Relaxed structures from a DFT study of Cl substituting for Ir at the coincidence interface of IrAl(110) with O-terminated α-quartz SiO2(0001)

They can include metastable forms and reference structures, such as a clean host or a free molecule. Learned potentials proposed many of the starting structures, and made any amorphous part.

A periodic cell (Al63ClIr62O72Si30), relaxed in r2SCAN with the first 38 atoms held:
228
Lattice="0 8.4671 0 -14.9678 0 0 -0.5509 -0.9643 24.3807" pbc="T T T"
Al -13.237 5.798 0.03
Ir -11.654 3.869 0.143
Al -4.306 5.952 0.079
Ir -8.662 8.091 0.149
Ir -5.742 3.913 0.219
Ir -14.893 3.962 0.206
Ir -8.649 4.043 0.19
Ir -2.746 4.045 0.237
Ir -14.695 8.234 0.212
Ir -11.917 8.236 0.198
Ir -2.844 8.154 0.217
Ir -5.69 8.269 0.213
Si -12.215 1.579 21.498
Si -9.733 5.807 21.552
Si -14.733 5.739 21.717
Si -7.29 1.727 21.75
Si -2.18 1.705 21.793
Si -4.706 5.992 21.775
O -13.592 0.952 21.983
O -0.994 4.904 22.312
O -10.976 5.304 22.412
O -5.91 1.82 22.624
O -8.476 5.984 22.592
O -3.346 6.146 22.655
O -8.473 1.477 22.832
O -11.264 1.665 22.831
O -3.3 1.253 22.92
O -0.937 1.65 22.893
O -5.817 5.534 22.92
O -13.713 5.913 22.992
Al -14.182 0.908 23.604
Al -2.096 5.154 23.636
Al -4.886 0.878 23.799
Al -7.585 5.045 23.811
Al -10.874 5.057 24.145
Al -10.785 0.637 24.218
Al -1.925 0.715 24.338
Al -7.863 0.76 24.372
Al -13.237 3.763 2.094
Al -10.243 3.789 2.138
Al -10.27 8.015 2.076
Al -1.265 8.02 2.146
Ir -14.764 1.712 2.203
Ir -11.744 1.674 2.185
Ir -8.781 1.662 2.153
Ir -5.783 1.688 2.209
Ir -2.781 1.677 2.187
Al -7.267 3.8 2.173
Al -4.267 3.779 2.192
Al -1.294 3.813 2.228
Ir -14.742 5.905 2.188
Ir -11.764 5.9 2.159
Ir -8.784 5.914 2.179
Ir -5.784 5.913 2.193
Ir -2.765 5.937 2.234
Al -13.274 8.042 2.215
Al -7.264 8.008 2.167
Al -4.278 8.041 2.221
Al -10.291 1.676 4.246
Al -13.268 5.913 4.245
Al -10.261 5.914 4.236
Al -7.293 5.919 4.245
Al -13.247 1.687 4.263
Al -7.284 1.677 4.251
Al -4.28 1.685 4.254
Al -1.277 1.689 4.255
Ir -14.742 3.793 4.311
Ir -11.767 3.798 4.284
Ir -8.777 3.776 4.279
Ir -5.782 3.799 4.295
Ir -2.783 3.804 4.305
Al -4.278 5.924 4.255
Al -1.265 5.926 4.277
Ir -14.757 8.042 4.307
Ir -11.763 8.016 4.281
Ir -8.786 8.034 4.274
Ir -5.784 8.025 4.297
Ir -2.768 8.035 4.311
Ir -2.788 1.687 6.346
Ir -8.771 5.901 6.345
Ir -14.75 1.674 6.401
Ir -11.766 1.663 6.386
Ir -8.788 1.672 6.361
Ir -5.774 1.665 6.355
Al -13.264 3.791 6.438
Al -10.284 3.782 6.413
Al -7.257 3.792 6.399
Al -4.295 3.803 6.406
Al -1.264 3.802 6.426
Ir -14.75 5.921 6.388
Ir -11.763 5.917 6.356
Ir -5.781 5.918 6.36
Ir -2.777 5.913 6.368
Al -10.285 8.031 6.404
Al -7.289 8.026 6.407
Al -4.265 8.029 6.416
Al -13.259 8.034 6.452
Al -1.288 8.035 6.452
Al -7.266 1.69 8.445
Ir -8.755 3.786 8.421
Ir -2.803 3.824 8.429
Ir -8.789 8.031 8.439
Al -4.257 1.68 8.496
Al -1.36 1.691 8.466
Ir -11.76 3.749 8.473
Ir -14.772 3.819 8.508
Ir -5.748 3.8 8.458
Al -13.303 5.903 8.535
Al -10.244 5.902 8.451
Al -7.256 5.895 8.505
Al -4.277 5.937 8.498
Al -1.29 5.943 8.547
Ir -11.769 8.016 8.527
Ir -5.795 8.024 8.454
Ir -14.741 8.057 8.521
Ir -2.802 8.052 8.473
Al -13.2 1.687 8.637
Al -10.343 1.653 8.639
Ir -14.945 1.684 10.426
Ir -11.747 5.775 10.449
Ir -8.749 1.683 10.499
Ir -5.745 1.657 10.458
Ir -8.717 5.901 10.511
Ir -5.768 5.879 10.548
Al -7.304 -0.4 10.609
Ir -2.867 1.528 10.636
Al -10.178 3.795 10.582
Ir -14.789 6.031 10.604
Ir -2.81 6.146 10.573
Ir -13.222 -0.225 10.826
Ir -4.121 3.843 10.924
Ir -1.442 3.826 10.89
Al -13.565 3.833 11.133
Al -10.305 7.799 11.096
Al -7.189 3.61 11.179
Al -4.494 7.931 11.313
Al -1.165 -0.377 11.388
Cl -12.289 1.702 12.157
Al -7.259 5.879 12.54
Al -12.895 6.116 12.545
Al -9.847 1.566 12.606
Al -4.569 1.812 12.599
Al -2.155 5.187 12.825
Al -1.149 2.252 12.881
O -10.297 -0.145 12.971
O -7.494 4.146 13.022
O -13.267 4.346 12.958
O -4.852 0.009 13.092
O -1.135 0.304 13.138
O -2.271 3.668 13.823
O -6.852 6.859 13.861
O -14.803 2.483 13.994
O -9.404 2.5 13.966
O -2.066 6.49 13.978
O -12.159 6.699 13.983
O -4.538 2.449 14.187
Si -8.377 3.662 14.349
Si -5.818 -0.498 14.352
Si -13.786 3.639 14.385
Si -11.105 7.834 14.355
Si -1.382 7.843 14.501
O -6.669 0.748 14.916
Si -3.527 3.465 14.871
O -9.171 4.96 14.883
O -11.854 0.631 15.007
O -14.528 4.859 15.138
O -4.269 4.862 15.177
O -12.581 3.102 15.34
O -2.256 0.402 15.404
O -15.056 7.412 15.406
O -9.959 7.373 15.395
O -7.33 3.213 15.493
O -4.889 7.395 15.541
Si -12.054 1.776 16.122
Si -6.9 1.791 16.126
Si -9.457 6.006 16.085
O -2.839 2.89 16.207
Si -14.564 6.069 16.195
Si -4.479 6.027 16.279
Si -2.222 1.458 16.625
O -13.11 6.311 16.845
O -10.638 2.041 16.86
O -8.104 6.279 16.921
O -5.546 1.992 16.982
O -8.09 1.26 17.078
O -0.729 1.707 17.136
O -10.605 5.455 17.078
O -3.102 6.283 17.061
O -13.118 1.286 17.249
O -5.599 5.594 17.357
O -0.609 5.63 17.387
O -3.196 0.926 17.794
Si -9.495 1.455 17.846
Si -11.989 5.738 17.863
Si -7.061 5.726 18.017
Si -14.46 1.444 18.129
Si -2.019 5.803 18.144
Si -4.654 1.476 18.221
O -9.895 0.013 18.455
O -12.445 4.337 18.522
O -7.506 4.273 18.556
O -5.399 0.228 18.886
O -2.51 4.443 18.878
O -14.794 0.107 18.984
O -11.804 6.821 19.042
O -9.318 2.477 19.085
O -14.345 2.68 19.162
O -4.474 2.686 19.276
O -7.026 6.714 19.305
O -1.893 6.938 19.275
Si -10.806 -0.547 19.672
Si -8.438 3.657 19.724
Si -13.302 3.763 19.765
Si -6.235 -0.542 20.005
Si -0.908 -0.498 20.019
Si -3.512 3.781 19.954
O -11.605 0.685 20.306
O -9.393 4.776 20.35
O -14.106 4.978 20.448
O -1.879 0.643 20.645
O -4.483 4.881 20.638
O -7.245 0.469 20.735
O -9.938 7.249 20.847
O -12.372 3.067 20.877
O -7.49 3.087 20.912
O -2.628 3.076 21.117
O -5.181 7.372 21.114
O -15.147 7.217 21.233

A periodic cell (Al63ClIr62O72Si30), relaxed in r2SCAN with the first 38 atoms held:
228
Lattice="0 8.4671 0 -14.9678 0 0 -0.5509 -0.9643 24.3807" pbc="T T T"
Al -13.237 5.798 0.03
Ir -11.654 3.869 0.143
Al -4.306 5.952 0.079
Ir -8.662 8.091 0.149
Ir -5.742 3.913 0.219
Ir -14.893 3.962 0.206
Ir -8.649 4.043 0.19
Ir -2.746 4.045 0.237
Ir -14.695 8.234 0.212
Ir -11.917 8.236 0.198
Ir -2.844 8.154 0.217
Ir -5.69 8.269 0.213
Si -12.215 1.579 21.498
Si -9.733 5.807 21.552
Si -14.733 5.739 21.717
Si -7.29 1.727 21.75
Si -2.18 1.705 21.793
Si -4.706 5.992 21.775
O -13.592 0.952 21.983
O -0.994 4.904 22.312
O -10.976 5.304 22.412
O -5.91 1.82 22.624
O -8.476 5.984 22.592
O -3.346 6.146 22.655
O -8.473 1.477 22.832
O -11.264 1.665 22.831
O -3.3 1.253 22.92
O -0.937 1.65 22.893
O -5.817 5.534 22.92
O -13.713 5.913 22.992
Al -14.182 0.908 23.604
Al -2.096 5.154 23.636
Al -4.886 0.878 23.799
Al -7.585 5.045 23.811
Al -10.874 5.057 24.145
Al -10.785 0.637 24.218
Al -1.925 0.715 24.338
Al -7.863 0.76 24.372
Ir -8.778 1.66 2.149
Al -13.248 3.761 2.091
Al -10.242 3.788 2.133
Al -10.271 8.012 2.073
Al -1.276 8.016 2.15
Ir -14.781 1.709 2.204
Ir -11.753 1.67 2.178
Ir -5.78 1.684 2.217
Ir -2.79 1.675 2.197
Al -7.262 3.797 2.176
Al -4.27 3.775 2.201
Al -1.307 3.81 2.233
Ir -14.756 5.903 2.189
Ir -11.771 5.899 2.155
Ir -8.784 5.914 2.177
Ir -5.782 5.908 2.201
Ir -2.775 5.931 2.248
Al -13.288 8.038 2.213
Al -7.26 8.005 2.168
Al -4.278 8.038 2.226
Al -13.268 1.687 4.244
Al -10.292 1.676 4.22
Al -13.289 5.911 4.24
Al -10.269 5.913 4.228
Al -7.292 5.913 4.244
Al -7.276 1.675 4.251
Al -4.279 1.679 4.283
Al -1.305 1.683 4.267
Ir -14.766 3.79 4.314
Ir -11.776 3.8 4.265
Ir -8.776 3.777 4.271
Ir -5.779 3.79 4.315
Ir -2.796 3.794 4.336
Al -4.284 5.915 4.276
Al -1.281 5.921 4.291
Ir -14.778 8.04 4.31
Ir -11.775 8.012 4.272
Ir -8.788 8.033 4.268
Ir -5.784 8.017 4.307
Ir -2.782 8.026 4.334
Ir -11.775 1.669 6.342
Ir -8.796 1.68 6.34
Ir -11.787 5.91 6.347
Ir -8.776 5.898 6.334
Ir -14.773 1.67 6.389
Ir -5.776 1.654 6.38
Ir -2.799 1.671 6.41
Al -13.275 3.8 6.399
Al -10.288 3.791 6.386
Al -7.258 3.787 6.416
Ir -14.777 5.92 6.394
Ir -5.791 5.907 6.371
Ir -2.794 5.904 6.408
Al -13.287 8.024 6.434
Al -10.291 8.026 6.373
Al -7.295 8.024 6.402
Al -4.296 3.788 6.476
Al -1.304 3.794 6.465
Al -4.267 8.024 6.452
Al -1.309 8.029 6.481
Al -7.312 1.677 8.432
Ir -11.765 3.798 8.435
Ir -8.786 3.804 8.432
Al -10.274 5.918 8.413
Ir -8.811 8.033 8.414
Al -13.242 1.699 8.466
Al -10.314 1.677 8.506
Ir -14.75 3.827 8.467
Ir -5.813 3.789 8.5
Ir -2.772 3.793 8.531
Al -13.321 5.909 8.55
Al -7.296 5.897 8.515
Al -4.299 5.874 8.517
Ir -14.76 8.025 8.538
Ir -11.777 8.026 8.466
Ir -5.811 8.01 8.458
Ir -2.813 8.035 8.538
Al -4.289 1.697 8.594
Al -1.3 1.671 8.551
Al -1.317 5.924 8.602
Ir -11.739 5.829 10.448
Ir -14.653 1.689 10.482
Ir -8.819 1.675 10.486
Ir -5.892 1.68 10.502
Ir -8.831 5.954 10.512
Ir -5.82 6.037 10.548
Al -7.357 -0.38 10.595
Ir -11.765 1.743 10.583
Al -10.253 3.822 10.622
Ir -2.885 6.099 10.606
Ir -2.838 1.663 10.656
Ir -14.856 5.966 10.73
Ir -1.212 3.729 10.827
Ir -13.223 8.033 10.813
Al -7.358 3.661 11.099
Al -10.426 7.922 11.144
Al -4.417 -0.395 11.162
Al -13.23 3.76 11.192
Al -1.246 -0.309 11.283
Cl -4.406 5.041 12.191
Al -7.511 5.946 12.545
Al -10.025 1.684 12.579
Al -4.559 1.783 12.559
Al -12.924 6.082 12.586
Al -1.672 5.235 12.765
Al -1.072 2.259 12.867
O -10.381 -0.031 13.008
O -4.839 0.006 13.023
O -7.529 4.187 12.981
O -13.07 4.272 13.006
O -1.091 0.35 13.077
O -2.115 3.748 13.746
O -6.905 6.919 13.793
O -9.494 2.603 13.919
O -1.924 6.511 13.92
O -14.712 2.472 13.987
O -12.183 6.735 13.993
O -4.395 2.529 14.079
Si -5.815 -0.489 14.277
Si -8.408 3.704 14.313
Si -13.718 3.637 14.404
Si -11.162 7.895 14.374
Si -1.294 7.885 14.444
Si -3.379 3.528 14.79
O -9.145 5.048 14.837
O -6.609 0.794 14.857
O -11.925 0.702 14.994
O -14.497 4.92 15.025
O -4.156 4.865 15.214
O -2.209 0.39 15.363
O -7.373 3.213 15.449
O -10.014 7.427 15.416
O -14.974 7.47 15.37
O -12.588 3.155 15.464
O -4.895 7.375 15.457
Si -6.887 1.805 16.082
O -2.701 2.9 16.108
Si -14.555 6.093 16.139
Si -9.475 6.052 16.07
Si -12.046 1.797 16.173
Si -4.469 6.047 16.257
Si -2.172 1.455 16.578
O -10.597 2.022 16.847
O -13.123 6.285 16.847
O -5.538 2.028 16.944
O -8.132 6.317 16.921
O -8.058 1.242 17.044
O -10.614 5.446 17.04
O -0.685 1.648 17.13
O -3.149 6.371 17.108
O -13.067 1.279 17.321
O -5.629 5.605 17.288
O -0.657 5.635 17.272
O -3.189 0.97 17.73
Si -9.451 1.446 17.836
Si -11.983 5.734 17.854
Si -7.066 5.753 17.992
Si -2.02 5.831 18.112
Si -14.436 1.444 18.157
Si -4.642 1.51 18.182
O -9.857 0.016 18.465
O -12.418 4.34 18.537
O -7.499 4.304 18.553
O -5.371 0.264 18.874
O -2.5 4.469 18.856
O -14.745 0.126 19.042
O -11.785 6.838 19.011
O -9.275 2.482 19.062
O -14.357 2.714 19.151
O -4.458 2.717 19.237
O -7 6.746 19.273
O -1.826 6.942 19.253
Si -10.793 -0.539 19.666
Si -8.421 3.67 19.719
Si -13.299 3.775 19.767
Si -3.494 3.796 19.936
Si -6.209 -0.52 19.987
Si -0.886 -0.49 20.038
O -11.596 0.693 20.302
O -9.391 4.775 20.349
O -14.1 4.999 20.439
O -1.883 0.636 20.647
O -4.468 4.885 20.635
O -7.229 0.478 20.724
O -9.941 7.248 20.847
O -12.382 3.068 20.882
O -7.483 3.091 20.913
O -2.619 3.071 21.096
O -5.17 7.373 21.101
O -15.151 7.224 21.263

A periodic cell (Al63ClIr62O72Si30), relaxed in r2SCAN with the first 38 atoms held:
228
Lattice="0 8.4671 0 -14.9678 0 0 -0.5509 -0.9643 24.3807" pbc="T T T"
Al -13.237 5.798 0.03
Ir -11.654 3.869 0.143
Al -4.306 5.952 0.079
Ir -8.662 8.091 0.149
Ir -5.742 3.913 0.219
Ir -14.893 3.962 0.206
Ir -8.649 4.043 0.19
Ir -2.746 4.045 0.237
Ir -14.695 8.234 0.212
Ir -11.917 8.236 0.198
Ir -2.844 8.154 0.217
Ir -5.69 8.269 0.213
Si -12.215 1.579 21.498
Si -9.733 5.807 21.552
Si -14.733 5.739 21.717
Si -7.29 1.727 21.75
Si -2.18 1.705 21.793
Si -4.706 5.992 21.775
O -13.592 0.952 21.983
O -0.994 4.904 22.312
O -10.976 5.304 22.412
O -5.91 1.82 22.624
O -8.476 5.984 22.592
O -3.346 6.146 22.655
O -8.473 1.477 22.832
O -11.264 1.665 22.831
O -3.3 1.253 22.92
O -0.937 1.65 22.893
O -5.817 5.534 22.92
O -13.713 5.913 22.992
Al -14.182 0.908 23.604
Al -2.096 5.154 23.636
Al -4.886 0.878 23.799
Al -7.585 5.045 23.811
Al -10.874 5.057 24.145
Al -10.785 0.637 24.218
Al -1.925 0.715 24.338
Al -7.863 0.76 24.372
Al -13.234 3.766 2.093
Al -10.236 3.791 2.14
Al -10.265 8.019 2.08
Al -1.269 8.024 2.147
Ir -14.764 1.716 2.199
Ir -11.737 1.673 2.189
Ir -8.775 1.665 2.16
Ir -5.787 1.69 2.223
Ir -2.789 1.681 2.188
Al -7.266 3.803 2.179
Al -4.275 3.782 2.197
Al -1.299 3.817 2.225
Ir -14.743 5.909 2.182
Ir -11.757 5.903 2.156
Ir -8.779 5.917 2.191
Ir -5.787 5.917 2.2
Ir -2.773 5.941 2.235
Al -13.272 8.046 2.215
Al -7.264 8.014 2.175
Al -4.284 8.046 2.226
Al -1.288 1.693 4.245
Al -13.264 5.92 4.233
Al -10.257 5.919 4.242
Al -13.24 1.693 4.26
Al -10.278 1.682 4.255
Al -7.283 1.682 4.279
Al -4.288 1.69 4.279
Ir -14.744 3.8 4.301
Ir -11.758 3.806 4.279
Ir -8.771 3.776 4.297
Ir -5.789 3.804 4.316
Ir -2.789 3.809 4.306
Al -7.291 5.924 4.262
Al -4.287 5.93 4.263
Al -1.269 5.934 4.267
Ir -14.759 8.049 4.299
Ir -11.755 8.018 4.284
Ir -8.782 8.045 4.295
Ir -5.789 8.03 4.318
Ir -2.776 8.041 4.315
Ir -14.76 1.681 6.377
Ir -11.754 1.68 6.374
Ir -8.788 1.684 6.414
Ir -5.786 1.677 6.397
Ir -2.779 1.692 6.362
Al -13.267 3.8 6.414
Al -10.265 3.787 6.428
Al -4.291 3.804 6.41
Al -1.27 3.807 6.416
Ir -14.754 5.933 6.369
Ir -11.767 5.916 6.358
Ir -8.772 5.902 6.37
Ir -5.787 5.925 6.39
Ir -2.778 5.921 6.364
Al -13.255 8.044 6.434
Al -10.287 8.043 6.42
Al -7.294 8.042 6.44
Al -4.269 8.044 6.432
Al -7.272 3.792 6.451
Al -1.286 8.047 6.451
Ir -11.75 3.786 8.44
Ir -2.795 3.82 8.434
Al -10.274 5.927 8.446
Al -13.26 1.722 8.484
Al -4.239 1.685 8.516
Al -1.302 1.698 8.515
Ir -14.783 3.826 8.474
Ir -5.744 3.803 8.486
Al -13.285 5.912 8.492
Al -7.268 5.898 8.53
Al -4.257 5.946 8.486
Al -1.294 5.952 8.511
Ir -14.727 8.054 8.512
Ir -11.765 8.071 8.509
Ir -8.797 8.066 8.499
Ir -5.803 8.057 8.491
Ir -2.786 8.065 8.48
Al -7.325 1.7 8.59
Ir -8.762 3.764 8.558
Al -10.228 1.673 8.761
Ir -11.784 5.827 10.443
Ir -14.78 1.717 10.491
Ir -5.683 1.756 10.51
Ir -14.788 5.894 10.518
Ir -8.825 5.933 10.523
Ir -5.711 5.936 10.538
Al -7.309 7.931 10.539
Al -10.358 3.798 10.648
Ir -2.77 6.147 10.565
Ir -2.785 1.505 10.654
Ir -11.877 1.796 10.656
Al -7.133 3.82 10.824
Ir -13.335 -0.421 10.927
Ir -1.398 3.81 10.895
Ir -4.033 3.86 10.954
Al -10.597 7.93 11.076
Al -13.393 3.787 11.204
Al -4.398 7.945 11.317
Al -1.049 -0.381 11.364
Cl -7.56 1.063 12.064
Al -7.168 5.839 12.515
Al -4.429 1.803 12.626
Al -12.883 6.138 12.587
O -7.594 4.118 12.849
Al -2.203 5.143 12.819
O -10.324 -0.089 12.911
Al -10.838 1.69 12.853
Al -1.084 2.215 12.863
O -13.239 4.381 13.016
O -4.795 -0.004 13.089
O -1.087 0.279 13.136
O -9.691 2.683 13.676
O -2.241 3.64 13.844
O -6.739 6.751 13.878
O -14.748 2.467 14
O -2.05 6.465 13.954
O -12.163 6.746 14.042
O -4.509 2.417 14.22
Si -8.519 3.662 14.157
Si -5.75 -0.551 14.344
Si -11.054 7.846 14.301
Si -13.804 3.672 14.408
Si -1.38 7.822 14.484
O -11.707 0.865 14.706
O -9.174 5.008 14.799
Si -3.495 3.443 14.89
O -6.638 0.639 14.955
O -4.249 4.835 15.184
O -14.573 4.857 15.169
O -7.508 3.07 15.275
O -2.262 0.392 15.37
O -12.569 3.169 15.355
O -15.07 7.407 15.426
O -9.966 7.426 15.406
O -4.794 7.38 15.527
Si -9.444 6.016 16.037
Si -12.045 1.807 16.05
Si -6.946 1.768 16.052
O -2.809 2.885 16.232
Si -14.568 6.076 16.22
Si -4.443 6.008 16.279
Si -2.247 1.419 16.616
O -10.651 1.988 16.828
O -13.095 6.311 16.828
O -5.62 2.077 16.939
O -8.093 6.273 16.876
O -8.107 1.254 17.049
O -10.594 5.46 17.027
O -13.141 1.189 17.075
O -3.067 6.243 17.066
O -0.757 1.625 17.155
O -5.589 5.606 17.342
O -0.571 5.634 17.44
O -3.285 0.898 17.731
Si -9.492 1.451 17.835
Si -11.964 5.748 17.842
Si -7.056 5.738 17.992
Si -14.425 1.393 18.067
Si -4.715 1.522 18.164
Si -1.993 5.81 18.172
O -9.871 0.02 18.469
O -7.507 4.288 18.536
O -12.401 4.357 18.526
O -5.472 0.301 18.867
O -2.47 4.463 18.928
O -14.72 0.086 18.98
O -9.336 2.511 19.041
O -11.782 6.84 19.011
O -14.248 2.657 19.051
O -4.467 2.729 19.208
O -7.033 6.734 19.273
O -1.882 6.986 19.261
Si -10.796 -0.54 19.675
Si -8.437 3.666 19.704
Si -13.283 3.762 19.744
Si -6.245 -0.53 19.991
Si -0.869 -0.48 20.01
Si -3.515 3.787 19.952
O -11.607 0.69 20.297
O -9.386 4.783 20.345
O -14.125 4.947 20.442
O -1.827 0.676 20.625
O -4.494 4.875 20.64
O -7.258 0.448 20.76
O -12.372 3.064 20.87
O -7.492 3.068 20.881
O -9.943 7.25 20.852
O -2.659 3.065 21.121
O -5.171 7.364 21.075
O -15.129 7.216 21.221

A periodic cell (Al63ClIr62O72Si30), relaxed in r2SCAN with the first 38 atoms held:
228
Lattice="0 8.4671 0 -14.9678 0 0 -0.5509 -0.9643 24.3807" pbc="T T T"
Al -13.237 5.798 0.03
Ir -11.654 3.869 0.143
Al -4.306 5.952 0.079
Ir -8.662 8.091 0.149
Ir -5.742 3.913 0.219
Ir -14.893 3.962 0.206
Ir -8.649 4.043 0.19
Ir -2.746 4.045 0.237
Ir -14.695 8.234 0.212
Ir -11.917 8.236 0.198
Ir -2.844 8.154 0.217
Ir -5.69 8.269 0.213
Si -12.215 1.579 21.498
Si -9.733 5.807 21.552
Si -14.733 5.739 21.717
Si -7.29 1.727 21.75
Si -2.18 1.705 21.793
Si -4.706 5.992 21.775
O -13.592 0.952 21.983
O -0.994 4.904 22.312
O -10.976 5.304 22.412
O -5.91 1.82 22.624
O -8.476 5.984 22.592
O -3.346 6.146 22.655
O -8.473 1.477 22.832
O -11.264 1.665 22.831
O -3.3 1.253 22.92
O -0.937 1.65 22.893
O -5.817 5.534 22.92
O -13.713 5.913 22.992
Al -14.182 0.908 23.604
Al -2.096 5.154 23.636
Al -4.886 0.878 23.799
Al -7.585 5.045 23.811
Al -10.874 5.057 24.145
Al -10.785 0.637 24.218
Al -1.925 0.715 24.338
Al -7.863 0.76 24.372
Ir -8.774 1.665 2.147
Al -13.237 3.765 2.09
Al -10.237 3.792 2.133
Al -10.264 8.015 2.074
Al -1.265 8.021 2.146
Ir -14.764 1.712 2.199
Ir -11.741 1.669 2.181
Ir -5.773 1.691 2.208
Ir -2.779 1.68 2.187
Al -7.26 3.803 2.171
Al -4.263 3.783 2.194
Al -1.295 3.816 2.226
Ir -14.741 5.908 2.187
Ir -11.76 5.903 2.153
Ir -8.776 5.918 2.176
Ir -5.778 5.915 2.193
Ir -2.763 5.939 2.235
Al -13.274 8.041 2.213
Al -7.258 8.011 2.166
Al -4.273 8.044 2.221
Al -13.25 1.693 4.247
Al -10.278 1.681 4.228
Al -7.269 1.682 4.239
Al -13.265 5.914 4.239
Al -10.252 5.918 4.231
Al -7.284 5.923 4.243
Al -4.267 1.689 4.264
Al -1.28 1.693 4.253
Ir -14.744 3.796 4.303
Ir -11.759 3.805 4.264
Ir -8.764 3.782 4.271
Ir -5.772 3.804 4.298
Ir -2.777 3.807 4.311
Al -4.27 5.928 4.259
Al -1.263 5.928 4.279
Ir -14.755 8.044 4.311
Ir -11.757 8.012 4.277
Ir -8.777 8.04 4.271
Ir -5.773 8.03 4.295
Ir -2.763 8.039 4.314
Ir -11.761 1.681 6.346
Ir -8.771 1.679 6.343
Ir -11.763 5.903 6.349
Ir -8.76 5.912 6.341
Ir -14.751 1.693 6.391
Ir -5.768 1.67 6.354
Ir -2.769 1.69 6.367
Al -13.271 3.799 6.413
Al -10.262 3.795 6.388
Al -7.251 3.803 6.403
Al -4.28 3.806 6.412
Al -1.265 3.804 6.447
Ir -14.747 5.909 6.392
Ir -5.77 5.928 6.36
Ir -2.766 5.918 6.377
Al -13.244 8.034 6.429
Al -10.284 8.032 6.397
Al -7.272 8.032 6.399
Al -4.251 8.037 6.425
Al -1.284 8.042 6.452
Ir -11.767 3.803 8.415
Ir -8.763 3.809 8.429
Ir -5.744 3.811 8.448
Al -10.229 5.921 8.448
Ir -14.739 8.044 8.444
Ir -8.768 8.04 8.425
Al -13.24 1.662 8.509
Al -10.282 1.68 8.492
Al -7.265 1.711 8.452
Al -4.262 1.686 8.482
Al -1.297 1.692 8.549
Ir -14.746 3.81 8.533
Ir -2.793 3.825 8.457
Al -13.266 5.94 8.535
Al -7.249 5.902 8.513
Al -4.271 5.944 8.488
Ir -11.727 8.023 8.476
Ir -5.788 8.036 8.462
Ir -2.778 8.06 8.489
Al -1.285 5.94 8.563
Ir -14.737 1.682 10.519
Ir -8.777 1.694 10.476
Ir -5.754 1.682 10.467
Ir -11.738 1.785 10.52
Ir -11.702 5.857 10.475
Ir -8.713 5.929 10.521
Ir -5.758 5.89 10.547
Al -7.321 -0.372 10.606
Ir -2.87 1.591 10.598
Al -10.264 3.837 10.589
Ir -14.74 5.977 10.556
Ir -2.82 6.141 10.581
Ir -1.394 3.832 10.889
Ir -4.116 3.866 10.999
Al -10.311 7.922 11.014
Al -13.368 3.78 11.094
Al -7.218 3.633 11.155
Al -4.545 7.955 11.295
Al -1.603 -0.316 11.487
Cl -14.117 -0.406 11.664
Al -7.224 5.894 12.53
Al -9.913 1.679 12.565
Al -4.597 1.842 12.612
Al -12.12 5.59 12.743
Al -2.24 5.161 12.819
Al -1.182 2.314 12.906
O -10.443 0.012 12.962
O -13.022 4.092 13.037
O -7.502 4.168 13.021
O -4.858 0.024 13.091
O -1.401 0.395 13.207
O -9.477 2.6 13.94
O -2.271 3.658 13.853
O -6.866 6.879 13.862
O -14.802 2.427 14.009
O -2.109 6.487 13.954
O -11.927 6.582 14.098
O -4.531 2.425 14.222
Si -8.398 3.711 14.346
Si -5.825 -0.485 14.351
Si -13.772 3.554 14.429
Si -11.052 7.89 14.39
Si -1.468 7.842 14.532
O -6.671 0.763 14.921
Si -3.523 3.441 14.907
O -9.167 5.033 14.876
O -11.942 0.587 15.048
O -14.491 4.864 15.044
O -4.257 4.844 15.208
O -15.083 7.4 15.346
O -9.836 7.506 15.39
O -2.309 0.309 15.546
O -12.636 3.055 15.474
O -7.373 3.217 15.492
O -4.907 7.382 15.536
Si -6.9 1.806 16.129
Si -14.594 6.052 16.131
Si -9.439 6.092 16.077
Si -12.071 1.718 16.196
O -2.815 2.864 16.228
Si -4.496 6.024 16.289
Si -2.222 1.437 16.692
O -13.17 6.307 16.84
O -10.624 1.986 16.858
O -8.104 6.302 16.949
O -5.537 2.011 16.979
O -10.64 5.556 17.015
O -8.066 1.266 17.105
O -3.138 6.306 17.09
O -0.71 1.681 17.152
O -13.094 1.218 17.345
O -0.664 5.578 17.291
O -5.617 5.579 17.36
Si -12.016 5.77 17.84
O -3.193 0.971 17.89
Si -9.477 1.436 17.862
Si -7.068 5.72 18.035
Si -2.03 5.78 18.123
Si -14.458 1.435 18.175
Si -4.68 1.493 18.246
O -9.871 -0.006 18.47
O -12.421 4.358 18.519
O -7.524 4.263 18.55
O -5.433 0.228 18.87
O -2.533 4.42 18.853
O -14.799 0.116 19.04
O -11.83 6.851 19.021
O -9.332 2.473 19.093
O -14.342 2.708 19.159
O -4.533 2.699 19.309
O -7.022 6.692 19.333
O -1.849 6.896 19.266
Si -10.814 -0.546 19.672
Si -8.448 3.652 19.727
Si -13.287 3.781 19.761
Si -6.239 -0.547 20.011
Si -0.922 -0.513 20.043
Si -3.525 3.776 19.951
O -11.602 0.694 20.301
O -9.397 4.778 20.347
O -14.095 4.998 20.44
O -4.476 4.89 20.634
O -7.249 0.466 20.738
O -1.911 0.615 20.66
O -9.954 7.244 20.847
O -12.37 3.069 20.873
O -7.494 3.085 20.911
O -2.622 3.068 21.098
O -5.173 7.378 21.113
O -15.161 7.22 21.263
